Calculated properties

SnSTe (space group F-43m, no. 216), (001) face, 16.9-Å-thick slab | PET-MAD-S 1.6 (machine-learned potential) | E_surf: 0.2 J m⁻²
GeSi2C2Sn (space group I-4m2, no. 119), neutral Ge_Si defect, simulation box of 30 atoms | LDA | density of electronic states g(E) within roughly 0.4 eV on either side of the Fermi level: 0.125 states/eV per atom